Simulation summary

| Crystal | System | Functional | Remark | Result |
|---|---|---|---|---|
| SiO$_2$ (amorphous, free surface OH: 1.4 nm⁻²) | etch step (*O)3Si(OH) + HF(g) → (*O)2SiF(OH) + *OH (HF breaking the Si-O back bond), Si site with initial Si-O bond lengths of 1.62, 1.64, 1.64 and 1.66 Å, cleavage of the 1.64 Å bond, 1.45 nm² surface cell | HSE06-D3(BJ)//r2SCAN+rVV10 with a ωB97M-V cluster correction | r2SCAN+rVV10 missed its lab check on barriers; a lower adsorbed state, with the proton already passed, may exist; one patch of a glass that a learned potential made; one site of one small amorphous model; the surface is metastable, as it has a lower form | activation barrier relative to the adsorbed reactants 1.18 eV |
| bare monoclinic HfO2(-111) | ligand transfer O* + SOCl2 → O-SOCl* + Cl*, which hands Cl to a top Hf atom (originally bonded to 6 O), 1.31 nm² cell | rev-vdW-DF2//r2SCAN+rVV10 | not checked against measurements; a higher saddle may lie on the way; the ligand ends on another atom; the saddle covers only a later part of the step | activation barrier relative to the adsorbed state 0.09 eV; E$_{TS}$ − E$_{separated}$ reactants -0.94 eV; maximum energy climb along the reaction path, from any state to a later one 0.09 eV |
| hydroxylated alpha-Al$_2$O$_3$ (0001) surface with 15.3 bridging OH groups per square nanometre | reaction O-H* + SiH3(NiPr2) → O-SiH3* + HNiPr2 (first ligand exchange), surface supercell of 1.37 nm² | rev-vdW-DF2//r2SCAN+rVV10 | r2SCAN+rVV10 missed its lab check on barriers | activation barrier relative to the adsorbed state 0.94 eV; E$_{TS}$ − E(separated reactants) 0.37 eV; ΔE‡_rev (adsorbed products) 1.42 eV; ΔE‡_overall, largest rise from any state to a subsequent one, desorption step included 0.94 eV |
| Si(110):Cl | reaction GeH2(g) + Cl* → GeH2Cl* (insertion in a surface bond) at a surface Si atom, surface supercell of 1.25 nm² | rev-vdW-DF2//r2SCAN+rVV10 | not checked against measurements; includes the strain of a crowded layer | activation barrier relative to the adsorbed state 0.48 eV; E$_{TS}$ − E(separated reactants) 0.04 eV; E$_a$,rev 0.17 eV; overall barrier height, largest energy difference between any state and a later, higher one 0.48 eV |
| amorphous SiCN:H with a hydrogen content of 39 at.% (simulation cell Si$_{36}$N$_{22}$C$_{28}$H$_{54}$) | reaction Si-CH3 + NH3 → Si-NH2 + CH4 of one molecule with one Si-CH3 bond, at the bond giving the lowest saddle point located | r2SCAN+rVV10 | barely checked against measurements; the glass is a bond-switching model; probably about 0.2 eV too low, to judge by coupled cluster on molecules | energy barrier relative to the most stable pre-reaction complex at the bond 1.81 eV |
| non-crystalline Si$_3$N$_4$ with 4.3 surface NH$_2$ and 4.3 surface NH per square nanometer | reaction CH3O3S* + H* → MeSO3H at a full inhibitor layer of methanesulfonic acid (bound by MeSO3H + NH2* → CH3SO3* + NH3; 3.4 per nm²), supercell area of 1.16 nm² | HSE06-D3(BJ)//r2SCAN+rVV10 | r2SCAN+rVV10 missed its lab check on layers' densities and losses; a lower path may exist; its edge-sharing tetrahedra may be unusually reactive; one patch of a glass that a learned potential made; the slab has a lower form | E$_a$ 3.30 eV |
| clean Si(001)-(2×1) under −3.0% biaxial strain | reaction Ge (second layer) + Si (top layer) → Ge (top layer) + Si (second layer) (direct exchange between the top two layers; the two bonded atoms swap places directly, with no adatom or vacancy to help), surface supercell of 2.22 nm² | rev-vdW-DF2//r2SCAN+rVV10 | not checked against measurements; a bare dimer is flat rather than buckled in some state | E$_a$ 1.11 eV; E$_a$,rev 1.52 eV; overall barrier height, largest energy difference between any state and a later, higher one 1.11 eV |
| clean W(110) surface | reaction imidazole → C3H3N2* + H* (by C-H scission), supercell area of 1.13 nm² | optB88-vdW//r2SCAN+rVV10 | r2SCAN+rVV10 missed its lab check on barriers; a lower path may exist | activation energy from the adsorbed state 1.12 eV; energy of the transition state with respect to the separated reactants -1.21 eV |
| AlN(0001) with every outermost Al singly capped (NH$_2$:NH$_3$ = 3:1) | etch step *Al + *NH2 + HCl(g) + H2O(g) → *Al-Cl + H2O(g) + NH3(g) (HCl turning NH2 into NH3, with H2O as the proton's relay), cell area 1.00 nm² | RPBE//r2SCAN+rVV10 | not checked against measurements; the polar slab has an unscreened field | activation energy barrier, intermediate as reference 1.10 eV; E$_{TS}$ − E$_{separated}$ reactants 0.19 eV; barrier for the reverse step, starting from the adsorbed products 1.30 eV |
| amorphous Ta$_2$O$_5$ surface bearing 4.7 OH groups per nm² | reaction O-H* + MoO2Br2 → O-MoO2Br* + HBr, supercell area of 1.27 nm² | HSE06-D3(BJ)//r2SCAN+rVV10 | r2SCAN+rVV10 missed its lab check on barriers; a lower path may exist; includes a surface proton's move; one patch of a glass that a learned potential made; the slab has a lower form | activation energy from the adsorbed state 0.60 eV |
| bare Mo(110) | reaction C6H6N* + H2O → aniline + OH* at a full inhibitor layer of aniline (bound by aniline → C6H6N* + ½ H2; 2.6 per nm²), 1.54 nm² cell | rev-vdW-DF2//r2SCAN+rVV10 | r2SCAN+rVV10 missed its lab check on layers' densities and losses | activation energy from the adsorbed state 1.31 eV; energy of the transition state with respect to the separated reactants 1.06 eV; reaction energy before product desorption, relative to the separated reactants 0.57 eV; ΔE$_{rxn}$ (separated reactants → separated products) 1.86 eV; overall reaction energy, separated reactants to separated products (annealed surface) 1.27 eV; product desorption energy 1.29 eV |
| amorphous TiO$_2$ surface bearing 4.1 OH groups per nm² | reaction O-H* + Ru(EtCp)2 → O-Ru(EtCp)* + EtCpH (Ru(EtCp)2 = bis(ethylcyclopentadienyl)ruthenium), supercell area of 1.46 nm² | r2SCAN+rVV10 | this method missed its lab check on barriers; one patch of a glass that a learned potential made | activation energy from the adsorbed state 1.66 eV; energy of the transition state with respect to the separated reactants 0.40 eV |
| clean Co(0001) surface | reaction C6H6N* + H2O → aniline + OH* at a full inhibitor layer of aniline (bound by aniline → C6H6N* + ½ H2; 2.0 per nm²), supercell area of 1.47 nm² | r2SCAN+rVV10 | this method missed its lab check on layers' densities and losses; an unconfirmed saddle; includes a rearrangement of the surface; the reference surface isn't in its lowest form; the saddle covers only part of the step; the top comes before the co-reactant splits | activation energy from the adsorbed state 0.42 eV |
| GaAs(110), with one OH on each top Ga and one H on each top As | etch step *Ga + *AsH2 + HF(g) → *Ga-F + AsH3(g) (HF turning AsH2 into AsH3; once the site has reacted with 1 HF), cell area 1.35 nm² | ωB97M-V//r2SCAN+rVV10 | not checked against measurements; a higher saddle may lie on the way; a lower path may exist; a surface atom is also pulled from its site; the saddle covers only a later part of the step; the surface is metastable, as it has a lower form | activation barrier relative to the adsorbed state 1.33 eV; E$_{TS}$ − E$_{separated}$ reactants 0.49 eV |
| (0001) surface of ruthenium carrying 1.0 O per nm² on the terrace | etch step *RuO + *O → RuO2(g) (the Ru is an adatom, and takes O from the terrace), cell area 1.01 nm² | r2SCAN+rVV10 | not checked against measurements; a higher saddle may lie on the way; a structure isn't fully relaxed; the saddle may be that of another motion | E$_a$ 0.54 eV; barrier for the reverse step, starting from the adsorbed products 0.08 eV |
| Nb(110) with 4.9 Cl per nm² on its terrace | etch step *NbCl3 + *Cl → NbCl4(g) (the Nb is an adatom, and takes Cl from the terrace), 1.23 nm² cell | rev-vdW-DF2//r2SCAN+rVV10 | not checked against measurements | E$_a$ 0.79 eV; barrier for the reverse step, starting from the adsorbed products 0.43 eV |
| otherwise H-covered Ge(110) | reaction SbH3(g) → SbH2* + H* (dissociative adsorption) at two bonded surface atoms (bare Ge and bare Ge), 1.36 nm² cell | HSE06-D3(BJ)//r2SCAN+rVV10 with a ωB97M-V cluster correction | r2SCAN+rVV10 missed its lab check on barriers | activation barrier relative to the adsorbed state 0.88 eV; E$_{TS}$ − E(separated reactants) 0.07 eV; E$_a$,rev 2.29 eV |
| CaF2(111) | ligand transfer F* + AlCl(CH3)2 → Cl* + AlF(CH3)2, which hands Cl to a top Ca atom (originally bonded to 7 F), 1.52 nm² cell | RPBE//r2SCAN+rVV10 | r2SCAN+rVV10 missed its lab check on barriers; a higher saddle may lie on the way; a lower path may exist | activation barrier relative to the adsorbed state 0.80 eV; E$_{TS}$ − E$_{separated}$ reactants 0.20 eV; barrier for the reverse step, starting from the adsorbed products 1.21 eV; max_(i<j) (E$_j$ − E$_i$) along the reaction path, including desorption 0.81 eV |
| Hf$_2$Si$_2$O$_5$N$_2$ with an amorphous structure | reaction Si-N + H2O → Si-OH + H-N of one molecule with one Si-N bond, at the bond giving the lowest saddle point located | r2SCAN+rVV10 | barely checked against measurements; a learned potential made the glass; probably about 0.2 eV too low, to judge by coupled cluster on molecules; the search is unsure in glasses with a metal | energy barrier relative to the most stable pre-reaction complex at the bond 0.17 eV |
| clean (110) surface of InP | reaction Mg(C5H5)2(g) → MgC5H5* + C5H5* (dissociative adsorption; MgC5H5 goes to the P atom and C5H5 to the In atom) at two bonded surface atoms (bare In and bare P), surface supercell of 1.47 nm² | r2SCAN+rVV10 | this method missed its lab check on barriers; a higher saddle may lie on the way; the saddle covers only part of the step; the saddle may be that of another motion | activation barrier relative to the adsorbed state 0.95 eV; E$_{TS}$ − E(separated reactants) -0.24 eV; reverse barrier (from the adsorbed state) 0.75 eV; overall barrier height, largest energy difference between any state and a later, higher one 0.95 eV |
| a-MoO$_3$ with 4.1 OH/nm² (Mo native oxide model) | reaction O-H* + RuO4 → O* and (RuO4·H)*, supercell area of 1.46 nm² | r2SCAN+rVV10 | this method missed its lab check on barriers; a lower path may exist; one patch of a glass that a learned potential made | activation energy from the adsorbed state 1.12 eV; energy of the transition state with respect to the separated reactants 0.53 eV |
| Cu$_2$O(100) with a bridging OH density of 5.6 nm⁻², as a model of the native oxide on Cu | reaction C4H9S* + H2O → BuSH + OH* at a full inhibitor layer of butanethiol (bound by BuSH + OH* → C4H9S* + H2O; 5.6 per nm²), supercell area of 1.43 nm² | rev-vdW-DF2//r2SCAN+rVV10 | r2SCAN+rVV10 missed its lab check on layers' densities and losses | activation energy from the adsorbed state 2.06 eV; energy of the transition state with respect to the separated reactants 1.94 eV; ΔE$_{rxn}$ (separated reactants → separated products) 1.29 eV |
| bare Cu(111) | reaction AlMe2(OiPr) → AlMe(OiPr)* + Me* (AlMe2(OiPr) = isopropoxodimethylaluminium), 0.88 nm² cell | optB88-vdW//r2SCAN+rVV10 | r2SCAN+rVV10 missed its lab check on barriers | activation energy from the adsorbed state 0.50 eV; energy of the transition state with respect to the separated reactants -0.79 eV |
| clean TiN (100) facet | reaction [C4H10N]* + Ru(tmm)(CO)3 → [C4H10N]Ru(tmm)(CO)2* + CO (Ru(tmm)(CO)3 = tricarbonyl(trimethylenemethane)ruthenium) at a full inhibitor layer of butylamine (bound by BuNH2 → C4H10N* + ½ H2; 5.6 per nm²), less one molecule per cell,, supercell area of 1.78 nm² | optB88-vdW//r2SCAN+rVV10 | not checked against measurements; a higher saddle may lie on the way; a spectator ligand has slipped on or left its metal; an unconfirmed saddle; its electronic state is in doubt | activation energy from the adsorbed state 2.47 eV |